{"compound": "orthorhombic Cu2SiS3", "space_group": "Cmc2_1", "system": "missing sulfur atom, on the 8b lattice site at 0.16, 0.18, 0.38", "method": "DD-RSH-CAM", "remark": "further charges may be stable", "ε(0/-1) − E_v [eV]": 2.23, "E_c − ε(0/-1) [eV]": 0.77, "ε(-1/-2) − E_v [eV]": 2.30, "E_c − ε(-1/-2) [eV]": 0.71}
{"compound": "ZrNi4As2", "space_group": "P42/mnm", "system": "(211) surface, ending in Ni over NiAs", "method": "r2SCAN", "vertical relaxation of surface nickel (negative towards the centre of the slab) [angstrom]": -0.22}
{"compound": "(110) orthorhombic Ti3Sn2O10 surface", "space_group": "Cmm2", "system": "top layer 5 O, then Ti4Sn, from the bulk band edges", "method": "r2SCAN", "E_vac − E_CBM [eV]": 5.60}
{"compound": "(001) monoclinic Ge4Te3Se surface", "space_group": "P2/c", "system": "top layer 2 Ge, then Te3Se", "method": "r²SCAN+rVV10", "E_surf [J m⁻²]": 0.40}
{"compound": "tetragonal Ga2TeSe2", "space_group": "I4_1md", "system": "missing gallium atom", "method": "r²SCAN+rVV10 with HSE06 band edges", "zero-phonon line for hole capture in charge state -2 [eV]": 1.79, "relaxation energy for hole capture in charge state -2 [eV]": 0.87, "mean phonon energy E_ph for capture of a hole by the -2 charge state [meV]": 9, "lower bound on the electron–phonon coupling strength (Huang–Rhys S) for hole capture at defect charge -2": 94.1, "classical barrier for nonradiative hole capture in charge state -2 [eV]": 0.24, "photoluminescence peak energy for radiative recombination of a valence-band hole with the defect in charge state -2 [eV]": 0.92}
{"compound": "w-BN", "space_group": "P6_3mc", "system": "boron-on-nitrogen antisite defect", "method": "r²SCAN with HSE06 band edges", "no. of unpaired electrons for defect charge +2": 0.00, "no. of unpaired electrons for defect charge +1": 1, "no. of unpaired electrons for defect charge 0": 0.00, "no. of unpaired electrons for defect charge -1": 1, "no. of unpaired electrons for defect charge -2": 0.00}
{"compound": "(112) tetragonal Sr5Sb3F surface", "space_group": "I4/mcm", "system": "top layer 2 Sr, then Sr, from the bulk band edges", "method": "r²SCAN+rVV10", "valence band maximum below the vacuum level [eV]": 2.54}
{"compound": "tetragonal Ag2MgSiTe4", "space_group": "I-42m", "system": "phosphorus-for-silicon substitution", "method": "r²SCAN+rVV10 with HSE06 band edges", "no. of unpaired electrons for defect charge +1": 0.00, "no. of unpaired electrons for defect charge 0": 1, "no. of unpaired electrons for defect charge -1": 0.00}
{"compound": "tetragonal SnGe2Si", "space_group": "I-42d", "system": "neutral missing silicon atom, under silicon-rich conditions", "method": "r2SCAN", "unrelaxed defect formation energy [eV]": 3.26, "change in total magnetization [Bohr magnetons]": 0.0}
{"compound": "orthorhombic Ra2In2O5", "space_group": "Ima2", "system": "radium-on-indium antisite defect, on the 4b lattice site at 0.25, 0.56, 0.02", "method": "r²SCAN with HSE06 band edges", "remark": "further charges may be stable", "no. of unpaired electrons for defect charge 0": 1, "no. of unpaired electrons for defect charge -1": 0.00}
{"compound": "(100) orthorhombic NbRuP surface", "space_group": "Pnma", "system": "top layer Nb, then Ru", "method": "r2SCAN", "work function Φ [eV]": 3.43}
{"compound": "(110) tetragonal Ga2GeSe surface", "space_group": "I-42d", "system": "top layer Ga, then GeSe", "method": "r2SCAN", "vertical relaxation of surface gallium (negative towards the centre of the slab) [angstrom]": -0.51}
{"compound": "(101) tetragonal BeCdSi2As4 surface", "space_group": "I-4", "system": "top layer As, then Be, from the bulk band edges", "method": "HSE06", "E_vac − E_CBM [eV]": 3.45}
{"compound": "(010) monoclinic Ca2CrNbO6 surface", "space_group": "P2_1/c", "system": "top layer 2 O, then Ca", "method": "r²SCAN+U", "site-projected magnetic moment of the outermost Cr atoms [Bohr magnetons]": 2.21}
{"compound": "monoclinic Cu2CdSiTeSe3", "space_group": "Cm", "system": "magnesium-for-copper substitution, growth conditions most conducive to defect formation", "method": "r²SCAN with HSE06 band edges", "defect formation energy with E_F halfway between the VBM and CBM [eV]": 0.80}
{"compound": "tetragonal Ta4Co5As5", "space_group": "I-4", "system": "germanium-for-arsenic substitution, on the 8g position, fractional coordinates 0.09, 0.21, 0.75", "method": "HSE06", "ε(+1/0) − E_v [eV]": 0.96, "E_c − ε(+1/0) [eV]": 0.92, "ε(0/-1) − E_v [eV]": 1.13, "E_c − ε(0/-1) [eV]": 0.76}
{"compound": "As2O5", "space_group": "P212121", "system": "interstitial H, in equilibrium with the phases into which the crystal would decompose", "method": "r²SCAN with HSE06 band edges", "remark": "further charges may be stable", "E_form at the VBM (q = +1) [eV]": -1.84, "E_form at the VBM (q = -1) [eV]": 6.22}
{"compound": "Ba4SeS3", "space_group": "Cmmm", "system": "N on Se's site", "method": "r²SCAN+rVV10 with HSE06 band edges", "zero-phonon line for hole capture in charge state -1 [eV]": 1.89, "relaxation energy for hole capture in charge state -1 [eV]": 0.65, "mean phonon energy E_ph for capture of a hole by the -1 charge state [meV]": 17, "lower bound on the electron–phonon coupling strength (Huang–Rhys S) for hole capture at defect charge -1": 38.4, "classical barrier for nonradiative hole capture in charge state -1 [eV]": 0.58, "photoluminescence peak energy for radiative recombination of a valence-band hole with the defect in charge state -1 [eV]": 1.23}
{"compound": "orthorhombic SbP5O14", "space_group": "Pnma", "system": "hydrogen at an interstitial site", "method": "HSE06", "ε(+1/-1) − E_v [eV]": 3.83, "E_c − ε(+1/-1) [eV]": 2.49}
{"compound": "tetragonal Cs3ZnH5", "space_group": "I4/mcm", "system": "manganese-for-zinc substitution", "method": "HSE06", "ε(+1/0) − E_v [eV]": 0.24, "E_c − ε(+1/0) [eV]": 3.46}
{"compound": "(110) orthorhombic LaSb2 surface", "space_group": "Cmce", "system": "top layer LaSb2, then LaSb2", "method": "r²SCAN+rVV10", "vertical relaxation of surface lanthanum (negative towards the centre of the slab) [angstrom]": -0.21}
{"compound": "LiNbO3-type ZnSnO3", "space_group": "R3c", "system": "interstitial Sn, in the growth that favours it most", "method": "r²SCAN with HSE06 band edges", "remark": "further charges may be stable", "E_form at the VBM (q = +4) [eV]": -7.98}
{"compound": "(11-22) hexagonal Zr5Ge3N surface", "space_group": "P6_3/mcm", "system": "top layer Ge, then 2 Zr", "method": "r2SCAN", "vertical relaxation of surface germanium (negative towards the centre of the slab) [angstrom]": -0.16}
{"compound": "Bi3TaO7", "space_group": "P-1", "system": "interstitial H", "method": "r²SCAN with HSE06 band edges", "remark": "further charges may be stable", "ε(+1/-1) − E_v [eV]": 2.72, "E_c − ε(+1/-1) [eV]": 1.01}